DFT results

- tetragonal Pd3Sn intermetallic (I4/mmm, #139): HSE12s DOS within ~0.4 eV of E_F 0.282 states/eV per atom